## amorphous InGaZnO4 with a low mass density of 4.75 g cm⁻³, O atom (neighbours Ga at 1.84 Å (which has 4 O), In at 2.10 Å (4 O), In at 2.15 Å (6 O); 2.65 Å from the defect) at an O vacancy (charge 0; the missing O was bonded to 1 In, 1 Ga and 2 Zn; nearest metals Zn at 2.1 Å, Ga at 2.2 Å, In at 2.3 Å, Zn at 2.4 Å and Zn at 3.0 Å), 1 eV broadening applied, energy calibrant: measured ZnO peak
r2SCAN with a full core hole results
remark: such values missed their lab check; a learned potential made the glass
O K-edge absorption threshold (taken at a cross-section of 0.25 Mb): 531.98 eV
E_centroid (O K-edge XAS, 528–548 eV): 538.48 eV
E_peak (O K-edge XAS, peak 1 of 3): 533.1 eV
position of the 2nd of 3 oxygen K-edge absorption peaks: 536.4 eV
O K-edge photoabsorption peak location (no. 3 of 3): 541.0 eV